DFT-r2SCAN run on Ca4Ti3O10 in I4/mmm, at 20 GPa finished: calculated smallest valence-to-conduction band gap at the same k-point = 2.805 eV
r2SCAN+rVV10 run on CdI2-type NiO2, initialized in the P-3m1 phase finished: calculated smallest valence-to-conduction band gap at the same k-point = 1.347 eV
DFT-PBEsol run on tetragonal TaAg5Zn4 in P4/mmm, no. 123 finished: atomic volume = 15.5 A^3/atom
WC run on tetragonal MnFePdNi9 in P4mm, no. 99 finished: calculated Eg = 0.00 eV